DFT results

crystal	space group	system	experiment	method	remark	result
CaSrS2	R-3m, No. 166	+2% biaxial strain in the (10-10) plane	-	HSE06+BSE	-	binding energy of the lowest direct exciton 0.395 eV; energy of the lowest bright exciton 3.655 eV; refractive index at 589 nm with excitons 2.349
YLaCN2O2	P3m1, No. 156	at 15 GPa	-	G0W0+BSE	doubtful	binding energy of the lowest direct exciton 0.743 eV; refractive index at 589 nm with excitons 2.138
TiLi2F6	P-31m, No. 162	-	-	G0W0+BSE	-	binding energy of the lowest direct exciton 3.277 eV; energy of the lowest bright exciton 7.137 eV; refractive index at 589 nm with excitons 1.554
Mg2ScAl3O8	R-3m	-	-	G0W0+BSE	-	binding energy of the lowest direct exciton 0.888 eV; energy of the lowest bright exciton 6.451 eV; refractive index at 589 nm with excitons 1.814
CaSb2O6	C2/m, No. 12	-	-	HSE06+BSE	-	binding energy of the lowest direct exciton 0.632 eV; energy of the lowest bright exciton 3.068 eV; refractive index at 589 nm with excitons 1.970
TiGeSi2O8	Immm	-0.8% biaxial strain in the (001) plane	-	HSE06+BSE	-	binding energy of the lowest direct exciton 0.627 eV; refractive index at 589 nm with excitons 2.084
BiNO2F6	Cmmm, No. 65	at 6 GPa	-	HSE06+BSE	-	binding energy of the lowest direct exciton 2.653 eV; energy of the lowest bright exciton 3.252 eV; refractive index at 589 nm with excitons 1.695
CdScKF6	P312, No. 149	-	-	HSE06+BSE	-	binding energy of the lowest direct exciton 2.285 eV; energy of the lowest bright exciton 5.072 eV; refractive index at 589 nm with excitons 1.524
Mg2PN3	Cmc21, No. 36	-1% biaxial strain in the (100) plane	-	HSE06+BSE	-	binding energy of the lowest direct exciton 0.567 eV; refractive index at 589 nm with excitons 2.117
KO	P-62m, No. 189	-	-	HSE06+BSE	-	binding energy of the lowest direct exciton 2.815 eV
Mg3ZnO4	P3m1	-0.75% biaxial strain in the (0001) plane	-	HSE06+BSE	-	binding energy of the lowest direct exciton 0.666 eV; energy of the lowest bright exciton 3.193 eV; refractive index at 589 nm with excitons 1.862
Zn2SrTeO6	R-3, No. 148	-	-	G0W0+BSE	-	binding energy of the lowest direct exciton 0.795 eV; refractive index at 589 nm with excitons 1.812
CdRbSbBr3Cl3	P1, No. 1	+1.6% uniaxial strain along [100]	-	HSE06+BSE	-	binding energy of the lowest direct exciton 0.928 eV; energy of the lowest bright exciton 3.039 eV; refractive index at 589 nm with excitons 2.223
NaScAg2Cl6	R3	+1.5% biaxial strain in the (0001) plane	-	HSE06+BSE	-	binding energy of the lowest direct exciton 1.173 eV; energy of the lowest bright exciton 3.309 eV; refractive index at 589 nm with excitons 1.935
TiZn2O4	C2/m, No. 12	-	TiZn2O4 (Fd-3m): refractive index 2.17 (at 589 nm)	HSE06+BSE	-	binding energy of the lowest direct exciton 0.640 eV; energy of the lowest bright exciton 3.470 eV; refractive index at 589 nm with excitons 2.314
β-BeO	-	+1.2% biaxial strain in the (001) plane	unstrained BeO (bromellite (wurtzite type), P63mc): refractive index 1.719 (at 589 nm); unstrained BeO (wurtzite, P63mc): exciton binding energy 175 meV	HSE06+BSE	-	binding energy of the lowest direct exciton 0.726 eV; refractive index at 589 nm with excitons 1.756